HSE06 run on tetragonal Au2IrMg3 [P4/mmm], (101) facet, 15.0 Å film (remark: doubtful: it includes the strain energy of another functional's geometry) finished: surface formation energy = 1.4 J/m^2
BEEF-vdW run on tetragonal Co2CaP2 [P4/nmm], (100) facet, 7.7 Å film (remark: doubtful: it includes the strain energy of another functional's geometry) finished: surface formation energy = 1.1 J/m^2
PBEsol run on Fe [P6/mmm], (11-20) surface, 9.5 Å film (remark: doubtful) finished: surface formation energy = 2.5 J/m^2 [experiment: Fe (α (bcc), Im-3m): mean surface energy = 2.2 J/m²]
PET-OMAD-S (machine-learned potential) run on tetragonal InPd4Y5 [P4/mmm], (101) facet, 6.9 Å film finished: surface formation energy = 1.3 J/m^2
SG4 run on SbP5 [P21/m], (001) surface, 10.8 Å film (remark: doubtful: it includes the strain energy of another functional's geometry) finished: surface formation energy = 0.4 J/m^2
r2SCAN+D3(BJ)-ATM+SOC run on trigonal BiCdCsBr6 [P312], (11-20) facet, 10.9 Å film (remark: doubtful: it includes the strain energy of another functional's geometry) finished: surface formation energy = 0.2 J/m^2
PET-OMAD-S (machine-learned potential) run on Mg2La3In4 [C2/m], (010) surface, 5.0 Å film finished: surface formation energy = 0.7 J/m^2
r2SCAN run on orthorhombic ordered NiGe0.5Si0.5 [Pmc2_1], (010) facet, 11.3 Å film finished: surface formation energy = 2.2 J/m^2
PBEsol run on monoclinic WTiO5 [Cm], (010) facet, 5.7 Å film finished: surface formation energy = 0.7 J/m^2
HSE06 run on Mg5In [Amm2], (100) surface, 8.1 Å film (remark: doubtful: it includes the strain energy of another functional's geometry) finished: surface formation energy = 0.7 J/m^2
r2SCAN+SOC run on InGaAs2 [I-42d], (110) surface, 8.3 Å film (remark: doubtful: it includes the strain energy of another functional's geometry) finished: surface formation energy = 0.6 J/m^2
spline MEAM (force field) run on Ta [P63/mmc], (0001) surface, 13.7 Å film finished: surface formation energy = 3.9 J/m^2 [experiment: Ta (Im-3m): mean surface energy = 2.5 J/m² (at the melting point)]
r2SCAN run on tetragonal MgBaO2 [P4/nmm], (100) facet, 5.9 Å film finished: surface formation energy = 1.1 J/m^2
PBEsol run on monoclinic Zr3Ca2O8 [C2/m], (100) facet, 5.2 Å film finished: surface formation energy = 0.8 J/m^2
r2SCAN run on tetragonal Pd3Te [I-4], (110) facet, 14.4 Å film finished: surface formation energy = 0.6 J/m^2
r2SCAN run on Ti4C [R-3m], (10-11) surface, 10.3 Å film finished: surface formation energy = 2.2 J/m^2
MACE-MPA-0 (machine-learned potential) run on cubic BiAgSr2 [Fm-3m], (110) facet, 11.2 Å film finished: surface formation energy = 0.5 J/m^2
r2SCAN run on cubic GaMg3 [Pm-3m], (111) facet, 12.4 Å film finished: surface formation energy = 0.6 J/m^2
PBEsol run on tetragonal GaRh2CaGe [P4/nmm], (100) facet, 4.1 Å film finished: surface formation energy = 1.3 J/m^2
PBEsol run on orthorhombic In2La3 [Immm], (010) facet, 11.1 Å film finished: surface formation energy = 1.0 J/m^2
SevenNet-l3i5 (machine-learned potential) run on tetragonal AlAg4 [I4/m], (110) facet, 4.5 Å film finished: surface formation energy = 1.1 J/m^2
PBEsol run on rhombohedral Ga4CuIr2Sr [R-3m], (11-20) facet, 6.3 Å film finished: surface formation energy = 1.1 J/m^2
HSEsol run on tetragonal Ni2Zr2Sb [P4/mbm], (101) facet, 9.6 Å film (remark: doubtful: it includes the strain energy of another functional's geometry) finished: surface formation energy = 1.9 J/m^2
HSE06 run on tetragonal CoRh8 [I4/mmm], (100) facet, 8.0 Å film (remark: not the ground state; doubtful: it includes the strain energy of another functional's geometry) finished: surface formation energy = 2.2 J/m^2